Crystal & Space group & Case & Functional & Result \\
\hline
Ni5Al(10-10) surface & #189 & 11.2 Å thick & r2SCAN+rVV10 & mean density of states in a window of roughly ±0.2 eV centred on EF 0.969 states/eV per atom; spin polarization near the Fermi level -58.17 %; maximum spin magnetic moment on a single atom 0.724 μ_B \\
Y3CuAl3Ge2 & P-62m & - & DFT (LDA) & mean density of states in a window of roughly ±0.2 eV centred on EF 0.456 states/eV per atom \\
BaMgAu2Zn(100) surface & #119 & 4.3 Å thick & r2SCAN+SOC & mean density of states in a window of roughly ±0.2 eV centred on EF 0.436 states/eV per atom \\
ZrNb2C2 & Immm & (100) surface, 4.8 Å film & DFT-HSE06 & mean density of states in a window of roughly ±0.2 eV centred on EF 0.529 states/eV per atom \\